Computed values

## In2GaSb3 (space group I-4m2), (100) surface, 9.2 Å film
r²SCAN results
conduction band minimum below the vacuum level: 4.05 eV

## FeTe2, (010) film, about 9 Å thick, with S for the outermost Te
GGA-PBEsol results
WF: 5.00 eV

## FeCo₂NiB₂ (space group Cm), iron-site aluminum, 1 out of 6
GGA-PBEsol results
average DOS within approximately ±0.4 eV of the Fermi level: 0.972 states/eV per atom
spin polarisation of the electronic states near the Fermi level: -35.22 %
net spin magnetic moment per cell: 16.72 Bohr magnetons
largest local magnetic moment (spin contribution): 1.911 Bohr magnetons

## InGa₂As₂Sb (space group P3m1)
GGA-PBEsol results
polycrystalline shear modulus in the Voigt-Reuss-Hill approximation: 31.29 GPa
Young's modulus (Voigt–Reuss–Hill average): 79.70 GPa
single-crystal elastic constant C11: 104.6 GPa
single-crystal elastic constant C12: 38.27 GPa
single-crystal elastic constant C13: 31.91 GPa
single-crystal elastic constant C33: 115.2 GPa

## Si5C (space group I-4m2), Ge substituting for Si (site 2 of 3), 1 in 45
SevenNet-l3i5 (machine-learned potential) results
remark: doubtful: it relaxed to a cell whose proportions differ from the given one's by over 8%
substitutional energy: 0.11 eV

## 2H-AlP, (101̄0) surface, slab thickness = 6.7 Å
MS2 results
calculated minimum direct band gap: 2.677 eV
observed: bulk AlP (F-43m): smallest direct gap = 3.6 eV (298 K)

## gamma-InSe (space group R3m), sheet, 1 layer
HSE results
calculated minimum direct band gap: 2.489 eV
observed: bulk InSe (rhombohedral, R3m): smallest direct gap = 1.35 eV

## ZrSnSe₂Te₂ (space group P2/m), isolated sheet, layer count 2
DFT-LDA results
WF: 5.50 eV